Computed values

low-density a-InGaZnO4 (ρ = 4.75 g/cm³), O atom (bonded to 1 In and 2 Ga at 1.84 to 2.11 Å) (the higher in coupling of 2 such), pristine structure from quench run 5 | r²SCAN with semicore states (remark: such values missed their lab check; a learned potential made the glass) | C_Q(¹⁷O): 5.38 MHz